Calculated properties

When Al₅CuW₂ [P4/mmm] (under uniaxial strain of +1.6% in the [100] direction) is calculated with SevenNet-l3i5 (machine-learned potential), the total energy per atom referenced to zero strain is -0.313 meV atom⁻¹ and the σ_uniaxial (tensile > 0) is -0.425 GPa. When BaHf₂O₆Sr [Amm2] (+1% (001) biaxial strain) is calculated with DFT-LDA, the total energy per atom referenced to zero strain is 2.838 meV atom⁻¹ and the average in-plane normal stress (+ tensile, − compressive) is 3.498 GPa. When KRbY2Cd2As4 [Cm] (+3% biaxial strain in the (001) plane) is calculated with PET-OMAD-S+D3(BJ) (machine-learned potential), the total energy per atom referenced to zero strain is 10.81 meV atom⁻¹ and the average in-plane normal stress (+ tensile, − compressive) is 2.170 GPa. We ran PET-OMat-S (machine-learned potential) on GeN₂OSi [Cm] (+3% (001) biaxial strain, out-of-plane dimension fixed) and found that its total energy per atom referenced to zero strain is 20.96 meV atom⁻¹ and its average in-plane normal stress (+ tensile, − compressive) is 8.633 GPa. We ran GGA-PBEsol on As₂In₂Sr [P6₃/mmc] (under uniaxial strain of -3.6% in the [112̄0] direction) and found that its total energy per atom referenced to zero strain is 9.480 meV atom⁻¹ and its σ_uniaxial (tensile > 0) is -3.016 GPa. We ran GGA-PBE on Al₂Ga₃InN₃P₃ [P31m] (+3% (112̄0) biaxial strain, out-of-plane dimension fixed) and found that its total energy per atom referenced to zero strain is 19.33 meV atom⁻¹ and its average in-plane normal stress (+ tensile, − compressive) is 6.357 GPa. We ran MACE-MPA-0+D3(BJ) (machine-learned potential) on WMo3S8 [Imm2] (-0.5% biaxial strain in the (010) plane) and found that its total energy per atom referenced to zero strain is 1.023 meV atom⁻¹ and its average in-plane normal stress (+ tensile, − compressive) is -1.847 GPa. We ran MACE-MPA-0+D3(BJ) (machine-learned potential) on tetragonal BaO₃Ti (+2% (110) biaxial strain) and found that its total energy per atom referenced to zero strain is 8.429 meV atom⁻¹ and its average in-plane normal stress (+ tensile, − compressive) is 4.923 GPa.